Computed values

According to MACE-MPA-0 (machine-learned potential), Ge2S3Se (space group Imm2) has an isotropic shear modulus μ (Hill approximation) of 28.51 GPa, a Young's modulus (Voigt–Reuss–Hill average) of 73.38 GPa, a polycrystalline Poisson's ratio ν (Hill average) of 0.287, a polycrystalline longitudinal elastic wave velocity v_l of 4.717 km/s, a polycrystalline transverse sound velocity of 2.579 km/s and a Debye temperature Θ_D from the average sound velocity of 311.9 K.
At the PET-OMat-S (machine-learned potential) level, zinc blende SnGe shows an isotropic shear modulus μ (Hill approximation) of 27.00 GPa, a Young's modulus (Voigt–Reuss–Hill average) of 67.06 GPa, an elastic stiffness coefficient c11 of 67.46 GPa, an elastic stiffness coefficient c12 of 31.24 GPa and an elastic stiffness coefficient c44 of 35.28 GPa.
According to DFT (LDA), cubic perovskite lead hafnium oxide has an isotropic shear modulus μ (Hill approximation) of 96.44 GPa, a Young's modulus (Voigt–Reuss–Hill average) of 248.1 GPa, an elastic stiffness coefficient c11 of 385.7 GPa, an elastic stiffness coefficient c12 of 97.13 GPa and an elastic stiffness coefficient c44 of 73.24 GPa.
At the GFN1-xTB (tight binding) level, In5NP3As (space group Imm2) shows an isotropic shear modulus μ (Hill approximation) of 21.21 GPa, a Young's modulus (Voigt–Reuss–Hill average) of 57.34 GPa, a polycrystalline Poisson's ratio ν (Hill average) of 0.352, an empirical Vickers hardness estimate of 3.202 GPa, a polycrystalline longitudinal elastic wave velocity v_l of 4.274 km/s and a polycrystalline transverse sound velocity of 2.043 km/s.